{"compound": "(100) V5Sn surface", "space_group": "Cmmm", "system": "film thickness 8.7 Å", "method": "DFT-r2SCAN", "vacuum work function [eV]": 4.8}
{"compound": "Mn3Co", "system": "(0001) film, about 8 Å thick", "method": "v2-sregTM", "vacuum work function [eV]": 5.1}